transition state 4 for hydrolytic Si-N bond scission in SiF3-N(CH3)2, a cluster model of SiCN, in water, 3 further explicit waters, in pure water, associative path; at this point: Si-N breaks and 2 H transfers by ωB97M-V/SMD//B3LYP-D4 => Si-N Wiberg bond order (bond to the leaving group) 0.05, intrinsic atomic orbital charge on the central Si 2.11 e, intrinsic atomic orbital charge on the leaving N -0.53 e
one Ga atom on free-standing monolayer 1H-MoSe2 with O in place of one Se of the upper face, where it lands from below by r²SCAN+rVV10 (remark: this method missed its lab check) => height above the sheet's mid-plane -3.57 Å
hafnon (hafnium(IV) silicate), Va_Hf–F_O center, charge 0, spin 1/2, about C1 symmetry, nucleus: Si with 4 O at 1.60 to 1.69 Å, 1.69 Å from the atom with the most spin by DD-PBE0 on HSE06 geometries (remark: this charge is never the stable one; the isotropic part lacks core polarization) => isotropic ²⁹Si hyperfine coupling a 33.0 MHz, axial ²⁹Si hyperfine coupling b (A∥ = a + 2b) -0.98 MHz
slab model of the antipolar orthorhombic Pbca Hf0.5Zr0.5O2 (011) surface (free-standing, 8 cation layers), indices in the a, b, c = 10.0, 5.2, 5.1 Å setting, Hf/Zr alternating plane by plane, after adsorption of 3 H2O per side per 73 Å² cell by one-shot HSE06 on r²SCAN+rVV10 orbitals and geometries (remark: not checked against measurements) => energy relative to the bulk monoclinic (P21/c) phase and free H2O at 0 K 192.7 meV per cation, energy of the crystal that it was cut from relative to the bulk monoclinic (P21/c) phase 54.8 meV per cation